We ran r²SCAN+rVV10 on Co on the Ag site in rhombohedral AgCNO (space group R-3, rhombohedral) (8.33% Co doping) and found that its net spin magnetization integrated over the cell is 2 μ_B and its largest on-site spin moment is 1.867 μ_B.
When orthorhombic BaO3Sn2 (space group Cmcm, orthorhombic) is calculated with AM05, the hole effective mass m_h* harmonically averaged over directions is 0.302 m₀.
When the monoclinic Ba7OSb4 (010) surface (space group C2/m, monoclinic) (8.5 Å thick layer) is calculated with GGA-PBEsol, the E_vac − E_VBM is 2.99 eV.
When Co substituting for V in VNbO4 (space group Pmma) (1 in 4) is calculated with optB88-vdW (remark: doubtful: it includes the strain energy of another functional's geometry), the substitution energy is 3.41 eV.
When a neutral vanadium interstitial in monoclinic Mo3S6Se2V (space group Cm, monoclinic) (24-atom host supercell) is calculated with r²SCAN+rVV10, the degree of spin polarisation around E_F is 12.94 %, the net spin magnetization integrated over the cell is 2.775 μ_B and the largest on-site spin moment is 2.152 μ_B.
When the (100) surface of Cu2InSi (space group P21/m) (7.9 Å film) is calculated with GGA-PBEsol (remark: doubtful), the electronic density of states near the Fermi level (within about 0.2 eV) is 0.451 states/eV per atom.
When a neutral Ta vacancy (site 3 of 3) in orthorhombic CrTa5 (space group Cmmm, orthorhombic) (tantalum-rich, 24 atoms/cell) is calculated with r²SCAN, the formation energy is 2.93 eV.
When the tetragonal Ni3Pt4Sn (100) surface (space group I4/mmm, tetragonal) (9.7 Å thick layer) is calculated with SevenNet-0 (machine-learned potential), the E_surf is 1.50 J/m^2.
We ran HISS on a (10-10)-oriented film of MgO6Sc2Sn (slab thickness of about 9 Å, indexed in the ordered cell, Sc atoms nearest the surface replaced with Al) and found that its calculated smallest direct gap is 2.661 eV.
We ran optPBE-vdW on the (10-10) surface of Ni6Ge2Si (space group P-62m) (11.1 Å film) and found that its work function Φ is 5.02 eV.
We ran r²SCAN+SOC on B on the Se site (3-fold site) in rhombohedral LaRh6Se8 (space group R-3, rhombohedral) (sublattice concentration 1/16) (remark: doubtful: it includes the strain energy of another functional's geometry) and found that its substitution energy is 1.98 eV.
We ran PBEsol+DMFT on a neutral Ni-on-As antisite in NiAsS (space group P213) (24-atom cell) and found that its largest long-lived d-shell local moment in the paramagnetic state is 0.553 μ_B and its maximum equal-time d-shell moment is 1.063 μ_B.
We ran DFT-LDA on a sheet of Ta2CSb2 (space group R-3m) (2 layers) (remark: doubtful) and found that its work function Φ is 4.66 eV.
When the tetragonal Ag4Al3 (001) surface (space group I4/mmm, tetragonal) (13.9 Å thick layer) is calculated with LDA (VWN), the electronic density of states near the Fermi level (within about 0.2 eV) is 0.461 states/eV per atom.
We ran AM05 on Pd on the Ni site in monoclinic Ge2NiZr2 (space group C2/m, monoclinic) (sublattice concentration 1/6) and found that its electronic density of states near the Fermi level (within about 0.4 eV) is 0.534 states/eV per atom.
When the orthorhombic Al2As3B (010) surface (space group Imm2, orthorhombic) (11.4 Å thick layer) is calculated with HSE12, the calculated energy band gap is 1.49 eV.